Hf₂TiRh [P4/mmm], in the Hf₂ZrRh lattice; r2SCAN meta-GGA; mean distance to the nearest neighbour 2.907 Å; mean distance from the Ti site to its 14 nearest neighbours 3.207 Å
stannite Cu2ZnGeS4 [I-42m]; PET-MAD-S 1.6 (machine-learned potential); volume 18.6 Å³/atom
RbIBr₂ [R3̄m]; DFT (PBEsol); volume 36.5 Å³/atom
Ge₃C [R3m], under uniaxial strain of -2.25% in the [112̄0] direction, other dimensions fixed; optB88-vdW; calculated band gap 0.00 eV
LuGaF₆ [R3̄]; r2SCAN meta-GGA; density 5.142 g/cm³; mean distance to the nearest neighbour 1.918 Å; lattice constant a 5.358 Å; lattice constant c 13.98 Å; mean distance from the Lu site to its 6 nearest neighbours 2.134 Å
ZrIn₂Si [I4/mmm]; DFT (PBEsol); elastic constant C13 51.34 GPa; elastic constant C33 155.0 GPa; elastic constant C44 37.25 GPa; Drude plasma energy (mean over directions) 5.337 eV; Drude plasma energy (in the basal plane) 5.249 eV; Drude plasma energy (along c) 5.509 eV
Pb₂GeSiO₈ [C2/m]; MACE-MPA-0 (machine-learned potential); formation energy -1.50 eV/atom
Lu₃TlC [Pm3̄m]; PET-OMAD-S (machine-learned potential) (remark: without LO-TO splitting); highest zone-center phonon frequency 389 cm-1
CaMg₂Sb₂ [P3̄m1]; DD-PBE0; calculated smallest direct gap 1.901 eV
WCuAl [P3112]; r2SCAN meta-GGA; formation energy 0.22 eV/atom
GaN, under biaxial strain of +3% in the (101̄0) plane, other dimensions fixed; HSE06 hybrid DFT; calculated band gap 2.66 eV; vs measured: unstrained GaN (P63mc): band gap 3.44 eV (direct)
Al₂NP [Pmn2₁], under biaxial strain of +2% in the (001) plane, other dimensions fixed; r²SCANh; calculated band gap 1.13 eV